Simulation summary

[DFT (r2SCAN)] V7Cr (I4/mmm), +1.5% biaxial strain in the (001) plane: density of electronic states g(E) within roughly 0.2 eV on either side of the Fermi level = 1.557 states/eV per atom, energy difference ΔE with respect to the unstrained lattice = 5.105 meV per atom, mean in-plane stress (negative in compression) = 4.047 GPa
[HSE06+D3] In2PbBr6 (R3): lowest q = 0 optical phonon frequency ν_opt (minus sign if imaginary) = 22.45 cm⁻¹
[hybrid DFT (HSE06)] Y3Sc3CuSi2 (P-62m) (remark: doubtful: it includes the strain energy of another functional's geometry): ΔH_f = -0.50 eV atom⁻¹
[DFT (LDA)] MgCaO2 (Pmmn): ΔH_f = -3.13 eV atom⁻¹
[OFR2] SrRhGa (P4/nmm), +1.5% biaxial strain in the (001) plane: volume = 23.5 Å³ per atom
[DFT (LDA)] Hf2TiRh (P4/mmm): volume = 17.1 Å³ per atom
[DFT-PBEsol] SnPb3S8 (P422): bulk modulus B_0 = 60 GPa
[DFT-PBEsol] V4NiGaC2 (P-6m2): lowest q = 0 optical phonon frequency ν_opt (minus sign if imaginary) = 92.57 cm⁻¹, phonon-limited basal-plane resistivity at room temperature = 35.05 μΩ cm, e-ph resistivity at room temperature (I ∥ c) = 100.2 μΩ cm, electron-phonon coupling parameter = 0.321, electron mean free path (EMFP) at room temperature = 4.025 nm
[hybrid DFT (HSE06)] MgAgNiAl (F-43m) (remark: without LO-TO splitting): highest optical phonon frequency at Γ = 288 cm⁻¹
[DFT (r2SCAN)] NbW3 (P4/mmm): lowest q = 0 optical phonon frequency ν_opt (minus sign if imaginary) = 150.4 cm⁻¹
[AM05] SnHgS2 (P-3m1) (remark: doubtful: the gap is so narrow that the bands may be inverted): effective mass of electrons = 0.38 mₑ
[r2SCAN+rVV10] Mo4STe7 (P3m1): lattice parameter along the a axis = 3.494 angstrom, c lattice constant = 27.91 angstrom, crystal density = 7.368 g/cm3, mean NN distance = 2.672 angstrom, minimum first-shell distance around S = 2.467 angstrom, first-shell S bond distance (max.) = 2.467 angstrom